Simulation summary

transition-state theory on r²SCAN+rVV10 gives the reaction Ta(NMe2)5 → Ta(NMe2)4* + NMe2* (Ta(NMe2)5 = pentakis(dimethylamido)tantalum) at a full inhibitor layer of aniline (bound by aniline → C6H6N* + ½ H2; 1.9 per nm²) on bare Ru(0001) (1.57 nm² cell, gas at 10 Pa) (remark: not checked against measurements; with estimated vibrations) a log10 of the attempt frequency for reaction from the adsorbed state in s⁻¹ at 250 °C of 9.0 and a log10 of the surface reaction rate constant relative to the adsorbed state, k in s⁻¹, T = 250 °C of -8.3.
ωB97X-D3(BJ) gives gaseous Zr(SiH3)(OMe)3⁺ (doublet, cation of: trimethoxo(silyl)zirconium) a zero point energy (ZPE) of 4.051 eV.
HISS gives an O vacancy with added H near the interface of amorphous Al2O3 on amorphous InGa3Zn2O8 (2.0 Å into the amorphous Al2O3 from interface 1) (remark: one site in one model; includes a wider rearrangement of the stack; an unsure charge correction; a lower structure may be missing; the passivant doesn't stay bonded at the defect; not checked against measurements) a binding energy of H relative to a free H atom (positive if bound), Fermi level at the VBM of amorphous InGa3Zn2O8 of 7.16 eV, a hydrogen binding energy (positive when bound, relative to the free atom) for a midgap Fermi level in amorphous InGa3Zn2O8 of 5.25 eV and a detachment energy of hydrogen as a free atom when the Fermi level lies at the conduction band edge of amorphous InGa3Zn2O8 of 3.35 eV.
r2SCAN gives an O atom (bonded to 1 In, 1 Ga and 1 Zn; 3.54 Å from the defect) at interstitial H (charge +1; as a hydroxyl; nearest metals Ga at 2.5 Å, Zn at 2.5 Å, Zn at 2.7 Å, Ga at 2.8 Å and Ga at 3.0 Å) in amorphous InGaZnO4 (remark: not checked against measurements; a learned potential made the glass; includes a lasting rearrangement of the glass; without the cell's charged background, about 0.2 eV higher per unit of positive charge; with the core hole its sign may differ) an initial-state contribution to the O 1s binding energy shift from the average over O atoms in the defect-free film of 0.17 eV and an initial-state ΔBE(O 1s) vs. the same atom without the defect of -0.01 eV.
LAK with a full core hole on r²SCAN geometries predicts that an O atom (neighbours Ga at 1.78 Å (which has 4 O), Ga at 1.80 Å (4 O), Zn at 2.16 Å (5 O)) in amorphous multicomponent oxide with In, Ga and Zn cations in a mole ratio of 1:3:6 (defect-free, melt-quenched sample 2, broadened by 1 eV, energy scale aligned to the experimental peak of ZnO) (remark: such values missed their lab check; a learned potential made the glass) has a rising-edge energy at 0.25 Mb in the O K-edge absorption spectrum of 532.38 eV, an O K-edge XAS intensity-weighted average energy (IWAE, 528–548 eV) of 539.13 eV, a 1st peak energy in O K-XANES (of 4 peaks) of 534.2 eV, an O K-edge photoabsorption peak location (no. 2 of 4) of 537.0 eV, an O K-edge XAS peak energy E_peak (3rd of 4) of 539.8 eV and an O K-edge XANES peak energy (peak 4 of 4) of 546.3 eV.
PBEsol gives the band of the skeletal bend at Hf bonded to F and six O (mixed with the skeletal bend at W bonded to five F and two O; Hf-O stretch of OH bonded to two Hf; the 3rd highest in wavenumber of 4 such; 2 modes per cell) at the reacting site after the step O-H* + WF6 → O-WF5* + HF on OH-covered monoclinic HfO2(-111) (2.3 terminal OH nm⁻², 2.3 bridging OH nm⁻²) (1.3 nm² surface cell) (remark: not checked against measurements; the product may have lower forms; less sure, as it couples to atoms that were held; rough, from few k-points) a sum of the two in-plane components of the infrared intensity per cell of 180 km/mol.
RPBE//rev-vdW-DF2 predicts that NH2NH(ads) → NHNH(ads) + H(ads) on the Mo(111) surface has a reaction barrier measured from the adsorbed reactant of 0.89 eV.
PBEsol gives ZrO2 (polar orthorhombic, No. 29) doped with La and Ta on 3.12% and 3.12% of the cation sites respectively (zero external stress, single Zr30LaTaO64 SQS cell, lowest-lying free (unconstrained) switching path found, 32-f.u. cell) (remark: not checked against measurements) an energy barrier for polarization reversal of 30.9 meV per formula unit.